Simulation summary

Task: estimate the DFT (r2SCAN) result for a (11-20) slab of rhombohedral Zn2STe (R3m, rhombohedral) (t_film = 8.1 Å).
Answer: surface energy 0.26 J/m2

Task: estimate the MS-PBEl result for a (10-11) slab of rhombohedral Cu6Pt (R-3m, rhombohedral) (t_film = 10.4 Å) (remark: doubtful: it includes the strain energy of another functional's geometry).
Answer: surface energy 1.62 J/m2

Task: estimate the PET-OMAD-S (machine-learned potential) result for a (100) slab of monoclinic Pt6Rh2Ru (C2/m, monoclinic) (t_film = 8.2 Å).
Answer: surface energy 2.36 J/m2

Q: What does DFT (PBEsol) give for a (001) slab of orthorhombic PtTa (Pmma, orthorhombic) (t_film = 9.9 Å)?
A: The surface energy is 2.63 J/m2.